Computed values

* V_N + H near the Al₂SiO₅/GaN(0001) interface, depth 0.8 Å in the GaN, N-polar (0001̄) face against Al₂SiO₅, interface 2: HSE (remark: one site in one model; includes a wider rearrangement of the stack; the passivant doesn't stay bonded at the defect; its depth differs with its charge; not checked against measurements) passivation reaction energy (negative if exothermic) exchanging atoms with H2 molecules (Fermi level at mid-gap of GaN) -0.57 eV
* amorphous 1:3:6 indium-gallium-zinc oxide, Zn atom (bonded to 3 O; to 4 O without the defect; 2.23 Å from the defect) at an O vacancy (charge +2; the missing O was bonded to 1 Ga and 3 Zn; nearest metals Zn at 2.2 Å, Ga at 2.3 Å, Zn at 2.5 Å, Zn at 2.6 Å and Ga at 3.1 Å): LAK on r²SCAN geometries (remark: such values missed their lab check; a learned potential made the glass; includes a lasting rearrangement of the glass) quadrupole coupling C_Q of ⁶⁷Zn 49.4 MHz
* the product complex of the gas-phase ligand exchange AlF3 + Al(N(CH3)2)3 → Al(N(CH3)2)F2 + Al(N(CH3)2)2F, singlet: r²SCAN-D4//ωB97X-D3(BJ) (remark: not checked against measurements) enthalpy at 298 K relative to the separated reactants -299.8 kJ/mol
* amorphous 4:1:1 indium-gallium-zinc oxide, Ga atom (neighbours O at 1.82, 1.85, 1.88 and 1.90 Å; nearest metal Zn at 2.90 Å; 2.59 Å from the defect) at interstitial H (charge +1; as a hydroxyl; nearest metals Ga at 2.6 Å, In at 2.6 Å, In at 2.8 Å, In at 3.0 Å and In at 3.3 Å): HSE06 on r²SCAN geometries (remark: such values missed their lab check; a learned potential made the glass; the structure isn't a minimum in HSE06; includes a lasting rearrangement of the glass) quadrupole coupling C_Q of ⁷¹Ga 21.3 MHz, field-gradient asymmetry η 0.40
* bare β-Si3N4(0001), C atom (in C4H9Si; bonded to 3 H and Si) of reacted SiMe4 (split into C4H9Si (on Si) and 3 × H (on N)), coverage 0.67 per nm²: r²SCAN on r²SCAN+rVV10 geometries (remark: the surface is metastable, as it has a lower form; other products may be lower) Bader charge of C (ground state) -0.65 e, Bader charge of C (with the core hole, counting its charge) -1.39 e, adsorbate's gain of Bader electrons with the core hole (which overstates the charge transfer) 0.21
* step in which adsorbed cyclo[CH(CH₃)CH₂CH₂CH₂CH₂] gives up H to the Al-terminated ZrAl₃(110) surface of the D0_23 phase, leaving cyclo[C(CH₃)CH₂CH₂CH₂CH₂]*: optB88-vdW//rev-vdW-DF2 (remark: the same calculation in rev-vdW-DF2 missed its lab check) activation barrier from the adsorbed reactant 1.45 eV, energy of the transition state relative to the gas-phase reactant 0.87 eV
* the gas-phase ion-pair formation e⁻ + LaCp2(SH) → LaCp2⁺ + SH⁻ + e⁻: ωB97M-V//ωB97X-D3(BJ) (remark: not checked against measurements) thermochemical threshold energy at 0 K 6.40 eV
* alpha-Al₂O₃ (No. 167), pair made of a La dopant on an Al site and a La dopant on an Al site, charge -1, spin 1/2, about C1 symmetry, nucleus: Al with 6 O at 1.79 to 2.08 Å, 2.98 Å from the atom with the most spin: DD-PBE0 on HSE06 geometries (remark: the isotropic part lacks core polarization) isotropic ²⁷Al hyperfine coupling a 19.8 MHz, axial ²⁷Al hyperfine coupling b (A∥ = a + 2b) 3.42 MHz
* an O vacancy holding two H in amorphous Ga-Zn oxide (Ga:Zn = 1:5), mean over sites: HISS (remark: a learned potential made the glass; not checked against measurements) reaction energy per H of filling the vacancy from H2 gas (negative if favourable) (charge 0 when empty and 0 when filled, Fermi level at the conduction band minimum) -0.23 eV, reaction energy per H of filling the vacancy from H2 gas (negative if favourable) (charge +2 when empty and 0 when filled, Fermi level at the conduction band minimum) -0.99 eV
* gaseous YH(tBu)2, name: bis(tert-butyl)hydridoyttrium: ωB97X-D3(BJ) zero-point energy 6.625 eV
* TS geometry for migration of atomic fluorine into the NiSi₂(111) surface terminated by Si, the least strongly bound of 9.8 F/nm² adsorbed atoms (5 per cell), the others staying on the surface, on the path between its preferred site in the top 2.58 Å and its preferred site 2.58 to 5.16 Å below the surface: rev-vdW-DF2 (remark: a whole plane shifted sideways, so it may depend on the slab's size) height of F above the clean surface's top atoms -4.27 Å, distance from F to the nearest Si 1.75 Å, distance from F to the nearest Ni 2.16 Å, distance from F to the nearest other F of the layer 6.30 Å, Bader charge of F -0.96 e
* H₃PO₄ attack on a Sn(OH)F₂-OSn(OH)₃ cluster representing SnO₂ with Sn–O bond rupture in aqueous medium, 3 additional explicit waters, etchant concentration 1 mol/L, via initial coordination of the entering group to the metal: ωB97M-V/SMD//B3LYP-D4 (remark: this method missed its lab check; rough, as its top isn't a saddle; the metal has fewer neighbors than in many solids, so may react far more easily than its film; the metal may hold too few waters; ωB97M-V's barriers on metals are below measured ones; forms with a further bridge, which can be much lower, were left out) gas-phase electronic part of the Gibbs energy barrier at 25 °C -85.0 kJ/mol, continuum solvation part of the Gibbs energy barrier at 25 °C 140.2 kJ/mol, zero-point part of the Gibbs energy barrier at 25 °C -5.5 kJ/mol, thermal enthalpy part of the Gibbs energy barrier at 25 °C -0.6 kJ/mol, entropic (-TΔS) part of the Gibbs energy barrier at 25 °C 1.2 kJ/mol
* interstitial H in amorphous InGaZnO4 (cooled at 270 K/ps), Fermi level at the conduction band minimum, against ½H2: HISS (remark: a learned potential made the glass; the activation energy is too high, to judge by measurements) standard deviation over samples of the lowest formation energy plus long-range migration barrier (charge +1) 0.18 eV
* amorphous 5:1:6 indium-gallium-zinc oxide, Ga atom (neighbours O at 1.82, 1.87 and 1.92 Å; H at 1.62 Å; nearest metal In at 2.96 Å; 1.62 Å from the defect) at an O vacancy holding one H (charge +1; as H on metal; the missing O was bonded to 3 In and 1 Ga; nearest metals Ga at 1.7 Å, In at 2.4 Å, In at 2.4 Å, In at 2.8 Å and Zn at 3.5 Å): HSE06 ΔSCF on r²SCAN geometries (remark: not checked against measurements; a learned potential made the glass; without the cell's charged background, about 0.2 eV higher per unit of positive charge) core-level Ga 2p binding-energy shift (relative to its element's mean in the defect-free film) -0.10 eV
* (101̄4) MgCl₂ surface, reaction Mg(dmae)2* → Mg vacancy + Mg(dmae)2(g) (dmae = 2-dimethylaminoethoxide) at a top Mg atom (originally bonded to 5 Cl), periodic surface cell, 1.56 nm² in area: rev-vdW-DF2//r²SCAN+rVV10 (remark: not checked against measurements) desorption energy of the etch product 4.38 eV
* HfSiO4 (I41/amd), F on O's site next to Si on Hf's site, charge 0, C1 symmetry: r²SCAN bond length F-Si (at the defect) 1.621 Å, net spin moment 1 μB
* bilayer of BiTeBr (Br-Bi-Te from the bottom) on BiTeBr (Te-Bi-Br from the bottom) sliding from AbC AcB to AbC BaC stacking, site letters run upward through the stack, cations lowercase and anions uppercase: rev-vdW-DF2 (remark: the same calculation in r2SCAN+rVV10 missed its lab check; sensitive to the choice of valence shells) width of a shear domain wall (Frenkel-Kontorova model) 2.94 nm
* bare Co(0001) surface, C atom (bonded to H and 2 N; C-N 1.33 to 1.35 Å) of intact adsorbed 1,2,4-triazole, coverage = 1.19/nm2: PBEsol ΔSCF on r²SCAN+rVV10 geometries (remark: its lab check passed, but had no case like this) core-level C 1s binding energy (from the Fermi level, calibrated to one measured line) 285.77 eV
* Mg substituting for one Ni atom at a depth of 3.3 Å in Ni/Si-terminated NiSi(010), b < a < c setting: rev-vdW-DF2 height of Mg above the clean surface's top atoms -3.16 Å, displacement of Mg from the lattice site 0.25 Å, distance from Mg to the nearest Si 2.47 Å, distance from Mg to the nearest Ni 2.59 Å, Bader charge of Mg 1.49 e, largest displacement of a host atom 0.36 Å
* Fe in place of Ti paired with a vacancy of O at the 180° domain wall on (100) in tetragonal BaTiO3, with a and b clamped to SrTiO3, charge +1, defect at (0.5, 0.5, 0.5) and (0, 0.5, 0.5) of the non-polar parent's cell, one defect per 65 Å² of wall: LDA on r²SCAN+rVV10 geometries (remark: not checked against measurements; uncorrected for its images' field, which can attract the wall) binding energy to the wall (positive if they attract) 0.042 eV, size of its energy difference between the two domains 0.002 eV
* the reaction SiH2I2* → SiH2I* + I* on Co/Si-terminated CoSi(100) precovered with 3.4 CO per nm², 1.17 nm² cell: harmonic transition-state theory on r²SCAN+rVV10//rev-vdW-DF2 (remark: the same calculation in rev-vdW-DF2 missed its lab check on clean surfaces' barriers; the slab's lower magnetic state isn't used) log10 of the backward rate constant in s⁻¹ (300 °C, per site at unit coverages) 0.7, log10 of the reaction probability per collision from the gas (300 °C, if the layer doesn't block it) 0.0
* amorphous 2:1:2 indium-gallium-zinc oxide, interstitial H (charge 0; as H on metal; nearest metals Zn at 1.7 Å, Zn at 2.0 Å, In at 3.1 Å, Ga at 3.1 Å and Zn at 3.3 Å): HSE (remark: not checked against measurements; a learned potential made the glass; the structure isn't a minimum in HSE06) energy relative to the mean of the two neighbouring charge states (positive if this form is never stable, counting only the hydride at -1) 2.60 eV
* 4H-SiC, Ca dopant on a C site, 4H polytype, hexagonal C site, charge state +2, Ca relaxed off-center, free-carrier scattering neglected, defect concentration 1×10²⁰ cm⁻³: PBEsol (partly with r²SCAN force constants) + T-matrix and Boltzmann transport (remark: the same calculation in r2SCAN missed its lab check on dopants that give free carriers; the defect's scattering is probably a little low; may not be converged in the phonon mesh; rough, as its electronic state depends on the k-points) lattice thermal conductivity at 300 K (perpendicular to c) 139 W/(m K), lattice thermal conductivity at 300 K (along c) 126 W/(m K)
* polar orthorhombic (Pca21) Hf0.5Zr0.5O2 with Ho on 6.25% of the cation sites and compensating vacancies on 1.56% of the O sites, stress-free, one quasi-random Hf15Zr15Ho2O63 cell, lowest unconstrained path found for polarization reversal in 32 formula units: GGA-PBEsol (remark: not checked against measurements) switching barrier 38.5 meV per formula unit